According to LDA, P substituting for Se (next to 2 Mo and 1 Ta) in TaMoSe4 (Pmma) (1 in 16) has a density of states within about 0.4 eV of the Fermi energy of 0.555 states/eV per atom.
At the PET-OMat-S (machine-learned potential) level, Ru₂Si₂Yb (I4/mmm) shows a volume per atom of 16.4 Å³/atom.
According to M06-2X, ordered Hf₀.₄Zr₀.₄Ti₀.₂S₂ (Cm) has a calculated largest eigenvalue gap in the neighborhood of the Fermi level of 3.851 eV and a calculated energy separation between the highest filled and lowest empty states of 3.851 eV.
At the GGA-PBEsol level, a neutral vacancy on the zinc sublattice (V_Zn) (next to 6 Al and 3 Mg) in AlMgZn (P31m) (cell size N_atoms = 27) shows a density of states within about 0.4 eV of the Fermi energy of 0.367 states/eV per atom.